Computed values

β-Si3N4 (space group P63/m), Ir on Si's site; DD-RSH-CAM (remark: the carriers may be the host's own; a charge may not be stable); lowest stable charge -5 e
FeSi-type RuSi (space group P213), interstitial Ti; DD-RSH-CAM (remark: a lower state may be missing; a further charge may be stable; this method missed its lab check); lowest stable charge 0.00 e
3C-SiC, Sc incorporated on the C sublattice; r2SCAN with HSE06 band edges (remark: this method missed its lab check); lowest stable charge 0.00 e
sinoite (Si2ON2), vanadium incorporated on the Si sublattice; r2SCAN with HSE06 band edges (remark: a further charge may be stable; a charge may not be stable; the carriers may be the host's own; this method missed its lab check); lowest stable charge -2 e
wurtzite BeO (space group P63mc), Cu on Be's site; DFT-HSE06 (remark: a charge may not be stable; this method missed its lab check); lowest stable charge -3 e
C-type Y2O3, Au interstitial defect; DFT-HSE06 (remark: a lower state may be missing; the carriers may be the host's own; the guest may have taken a host atom's site; a further charge may be stable; this method missed its lab check); lowest stable charge -1 e
2H-WSe2, P interstitial defect; r2SCAN+rVV10 with HSE06 band edges (remark: a lower state may be missing); lowest stable charge -1 e
2H-MoS2 (space group P6_3/mmc), W interstitial defect; DD-RSH-CAM (remark: a lower state may be missing; a charge may not be stable; this method missed its lab check); lowest stable charge -2 e
zinc blende BN, Fe incorporated on the B sublattice; r2SCAN with HSE06 band edges (remark: a charge may not be stable; this method missed its lab check); lowest stable charge -2 e
zinc-blende CdS (space group F-43m), interstitial Ru; r2SCAN with HSE06 band edges (remark: a lower state may be missing; a further charge may be stable); lowest stable charge 0.00 e
tetragonal ordered Ge0.25Si0.75 (space group P-4m2), Cd incorporated on the Si sublattice, chemically ordered alloy, 2g lattice site, coordination shell of 2 Si and 2 Ge with mean radius 2.38 Å; r2SCAN with HSE06 band edges (remark: a charge may not be stable; a further charge may be stable; this method missed its lab check); lowest stable charge -2 e
fluorite CaF2, C interstitial defect; DFT-HSE06 (remark: a lower state may be missing; this method missed its lab check); lowest stable charge -3 e